First-principles data

[HSE06] NdZnSbO (P4/nmm), temperature: 300, grain: 20: HSE06 κph(300 K) along the crystallographic c axis from the Peierls–Boltzmann equation = 2.05 W m⁻¹ K⁻¹
[HSE06] stannite GaZn₂CuSe₄ (I-42m), temperature: 300: HSE06 κph(300 K) along the crystallographic c axis from the Peierls–Boltzmann equation = 9.21 W m⁻¹ K⁻¹
[HSE06] tetragonal Cd₅Te₄S (I-4), temperature: 300: HSE06 κph(300 K) along the crystallographic c axis from the Peierls–Boltzmann equation = 4.45 W m⁻¹ K⁻¹, increase in lattice thermal conductivity on isotopic purification at room temperature (HSE06) = 0.91 %
[HSE06] In2AlP3 (Imm2), temperature: 300, grain: 20: HSE06 κph(300 K) along the crystallographic c axis from the Peierls–Boltzmann equation = 31.27 W m⁻¹ K⁻¹